{"compound": "ZrSn2", "space_group": "Fddd", "system": "dilute Mn solute", "method": "r²SCAN", "remark": "it replaces Sn; with a chemical potential of -0.11 eV for the replaced atom", "E_sol relative to the pure solute element [eV]": 0.81}